First-principles data

Li(H₂Se)(SeH) (space group C2/m, #12) was studied in r2SCAN+rVV10 shifted to the HSE06 gap, where its absorption threshold for vertical transitions at α = 1 μm⁻¹ equals 4.32 eV, its theoretical absorption onset energy minus bandgap equals 0.09 eV, its absorption threshold for vertical transitions at α = 10 μm⁻¹ equals 4.73 eV, its direct absorption coefficient at 589 nm equals 0.00 per μm and its ideal solar cell efficiency for a 0.5 μm thick absorber with direct absorption only equals 0.0 %.